- Mn segregated to the coincidence interface between Ir(111) and Ti(0001), substituting on the most open Ir site, one solute atom per 1.02 nm², matched at 16:13 surface cells, rotated by 13.9°, Ti strained by 2.7% and 2.7%: DFT (r2SCAN) (remark: not checked against measurements; an idealized interface, with no sites tried inside the Ti; the interface's composition is only metastable; a lower structure may exist) segregation energy relative to a substitutional site in bulk Ir (negative = favorable segregation) 0.79 eV
- Mn at the coincidence interface of Ir(111) with Ta-terminated WC-type TaN(0001), substituting on the most open Ir site, one solute atom per 1.02 nm², matched at 16:13 surface cells, rotated by 13.9°, TaN strained by 2.7% and 2.7%: DFT (r2SCAN) (remark: not checked against measurements; an idealized interface, with no sites tried inside the TaN) segregation energy relative to a substitutional site in bulk Ir (negative = favorable segregation) 0.55 eV
- Ta at the Σ7 (321)[-111] symmetric tilt grain boundary in fcc Ir, substituting on the most compressed Ir site, one solute atom per 0.83 nm²: DFT (r2SCAN) (remark: this method missed its lab check) segregation energy relative to a substitutional site in bulk Ir (negative = favorable segregation) 0.10 eV
- interfacial Al in the Ir(111)/two-layer graphene coincidence supercell, one solute atom per 0.83 nm², matched at 13:16 surface cells, rotated by 13.9°, graphene strained by -0.5% and -0.5%: r2SCAN+rVV10 (remark: not checked against measurements; an idealized interface, with no sites tried inside the graphene) E_seg at the most favorable segregation site, relative to a substitutional site in bulk Ir (negative if bound) -0.46 eV